{"formula": "m-HfO2", "case": "fluorine–barium defect pair (F(O)–Ba(Hf)), on the O site with 3 Hf neighbours at a mean 2.08 Å, net spin 0 μB at charge +1 and 1 μB at charge 0", "xc": "r2SCAN meta-GGA", "remark": "one charge is never the lowest (negative U); the carrier changes its orbital on the way; the host also self-traps holes; from an extrapolated curve; such barriers missed their lab check, and real ones can be far lower", "classical hole trapping barrier from configuration-coordinate potential energy curves, defect charge 0 before capture [eV]": 0.64, "ΔEb for h⁺ capture (Marcus), initial charge state 0 [eV]": 0.73}
{"formula": "gaseous Mo(MeCp)(CO)", "case": "name: carbonyl(methylcyclopentadienyl)molybdenum", "xc": "binary-encounter-Bethe (BEB) theory on G0W0 levels//ωB97X-D3(BJ)", "remark": "not checked against measurements; a ground state's spin is unsure", "total electron-impact ionization cross section at 8 eV [Å²]": 0.845, "total electron-impact ionization cross section at 10 eV [Å²]": 2.31, "total electron-impact ionization cross section at 12 eV [Å²]": 3.98, "total electron-impact ionization cross section at 15 eV [Å²]": 6.92, "total electron-impact ionization cross section at 20 eV [Å²]": 12.3, "total electron-impact ionization cross section at 30 eV [Å²]": 19.6}
{"formula": "amorphous mixed oxide of indium, gallium and zinc in the atomic proportions 2:3:1", "case": "O atom (bonded to 2 In, 1 Ga and 1 Zn; 3.53 Å from the defect) at an O vacancy with one H 2.1 Å away (charge -1; as H on metal; the missing O was bonded to 1 In and 2 Ga; the metals nearest to the vacant site are Ga at 1.6 Å, Ga at 1.6 Å, In at 2.3 Å, Ga at 3.5 Å and Ga at 3.8 Å)", "xc": "r2SCAN meta-GGA", "remark": "such values missed their lab check; a learned potential made the glass; metals trap two of the electrons, and in HSE06 such forms are almost never as stable as charge +1", "¹⁷O quadrupolar coupling constant C_Q [MHz]": -2.37, "asymmetry parameter η of the electric field gradient tensor": 0.26}
{"formula": "amorphous mixed oxide of indium, gallium and zinc in the atomic proportions 1:3:2", "case": "Ga atom (bonded to 4 O; 3.49 Å from the defect) at interstitial H (charge -1; as H on metal; nearest metals Ga at 1.8 Å, Zn at 1.8 Å, Zn at 2.8 Å, In at 2.9 Å and Ga at 3.1 Å)", "xc": "HSE06 on r2SCAN geometries", "remark": "such values missed their lab check; a learned potential made the glass; usually not the lowest form at this charge", "⁷¹Ga quadrupolar coupling constant C_Q [MHz]": -15.6}
{"formula": "cyclo[C(CHCH3)CHCHCHCH]_ads → cyclo[C(CCH3)CHCHCHCH]_ads + H_ads at the Co/Si-terminated CoSi2(110) surface", "xc": "harmonic transition-state theory on r2SCAN+rVV10//rev-vdW-DF2", "remark": "the same calculation in rev-vdW-DF2 missed its lab check on barriers; the surface itself rearranges", "300 °C reverse rate constant per site at unit coverages, log10(k/s⁻¹)": 3.2}
{"formula": "GaAs", "case": "hydrogen–magnesium defect pair (H(i)–Mg(Ga)), charge -1, spin 1/2, about Cs symmetry, nucleus: Ga with 4 As at 2.46 to 2.57 Å, 4.21 Å from the atom with the most spin", "xc": "r2SCAN on HSE06 geometries", "remark": "this charge is never the stable one; not fully relaxed", "integrated spin magnetization in the atom's Voronoi volume [electrons]": 0.199}
{"formula": "α-cristobalite SiO2(101) with 4.9 single silanols per nm²", "case": "Si atom (in C6H18SbSi2Zn; bonded to 3 C and Sb; one of 2 alike) of the adsorbed product of the step O-ZnCl* + Sb(SiMe3)3 → O-Zn(Sb(SiMe3)2)* + SiMe3Cl (earlier: ZnCl2 binds at O-H and loses Cl as HCl), coverage 0.61 per nm²", "xc": "HSE06 ΔSCF on r2SCAN+rVV10 geometries", "remark": "not checked against measurements; the product may have lower forms; less sure, as electrons probably drifted into a level that the hole pulls down", "core-level Si 2p3/2 binding-energy shift (relative to Si bonded to 3 C and Sb in gaseous Sb(SiMe3)3) [eV]": 0.08}
{"formula": "Re diffusion along the Σ11 (113)[1-10] symmetric tilt grain boundary in fcc Rh", "xc": "r2SCAN meta-GGA", "remark": "this method missed its lab check", "migration energy of the Re–vacancy pair on Rh sites along [1-10] [eV]": 1.32, "migration energy of the Re–vacancy pair on Rh sites along [33-2] [eV]": 2.43}
{"formula": "P_S in free-standing monolayer 2H-MoS2 under 4% biaxial tensile strain", "xc": "r2SCAN+rVV10", "remark": "not checked against measurements", "formation energy when neutral (from black P and α-S) [eV]": 1.73}
{"formula": "CoCl2(10-14) slab with one more CoCl2 unit", "case": "added Co atom (originally bonded to 4 Cl) carrying 1 en (en = ethylenediamine), 1.49 nm² cell", "xc": "r2SCAN+rVV10", "Bader charge of the Co atom [e]": 1.17, "Q_Bader(ligands, total) [e]": 0.23, "outward displacement Δz of the cobalt atom [Å]": 0.48, "bond length from the Co atom to its nearest bonded surface atom [Å]": 2.29, "number of surface atoms still bonded to the Co atom": 2}
{"formula": "HfZrO4", "sg": "P-1", "case": "rhodium replacing hafnium (Rh(Hf)), an ordered alloy, with the pure elements as reservoirs", "xc": "r2SCAN with HSE06 band edges", "remark": "not checked against measurements", "defect formation enthalpy with the Fermi energy at midgap [eV]": 9.53, "q minimizing the formation energy E_f(q) at EF = Eg/2 above the VBM [e]": -1}
{"formula": "alpha-Al2O3", "sg": "R-3c", "case": "vanadium replacing aluminum, charge 0, spin 1, about C3 symmetry, nucleus: V with 6 O at 1.94 to 2.03 Å, part of the defect and with the most spin", "xc": "HSE06 hybrid DFT", "remark": "transition-metal guests' couplings missed their lab check; the orbital term is left out, and may be large", "Fermi contact contribution to the ⁵¹V hyperfine coupling [MHz]": -127, "axial anisotropy (A∥ − A_iso)/2 of the ⁵¹V hyperfine tensor [MHz]": -34.6}